DFT results

r²SCAN gives BaZnO2 in Cmcm an energy offset between the first and second valence bands of 0.11 eV.
r²SCAN gives Cs2RbSmF6 in P21/c an energy offset between the first and second valence bands of 0.00 eV.
r²SCAN+rVV10 gives K2HgSiS4 in C2 an energy offset between the first and second valence bands of 0.25 eV.
r²SCAN gives rhombohedral Ag₆HgF₈ in R3̄ an energy offset between the first and second valence bands of 0.00 eV.
r²SCAN gives hexagonal FrPb(CO₃)F in P6̄m2 an energy offset between the first and second valence bands of 0.52 eV.
r²SCAN+U gives rhombohedral Na₂CoGaO₄ in R3̄m an energy offset between the first and second valence bands of 0.25 eV.
r²SCAN gives RhSnS in P21/c an energy offset between the first and second valence bands of 0.00 eV.
r²SCAN+rVV10 gives monoclinic Li₂CaCeTe₄ in P2/m an energy offset between the first and second valence bands of 0.05 eV.
r²SCAN+rVV10 gives tetragonal AgCuAl₂Te₄ in I4̄2m an energy offset between the first and second valence bands of 0.00 eV.
r²SCAN+rVV10 predicts that rhombohedral ordered K₀.₅Li₀.₅AlCl₄ in R3̄ has an energy offset between the first and second valence bands of 0.00 eV.
r²SCAN gives tetragonal Rb₂POF₅ in I4mm an energy offset between the first and second valence bands of 0.00 eV.
r²SCAN+rVV10 gives monoclinic RbAgZrTe₃ in P2₁/m an energy offset between the first and second valence bands of 0.22 eV.
r²SCAN+rVV10 gives orthorhombic PCl₃ (phosphorus trichloride) in Pnma an energy offset between the first and second valence bands of 0.00 eV.
r²SCAN gives ScGa2AlS6 in C2/c an energy offset between the first and second valence bands of 0.34 eV.
r²SCAN+rVV10 predicts that orthorhombic ordered SrI₀.₅Cl₁.₅ in Amm2 has an energy offset between the first and second valence bands of 0.01 eV.
r²SCAN gives lanthanum zirconate pyrochlore an energy offset between the first and second valence bands of 0.00 eV.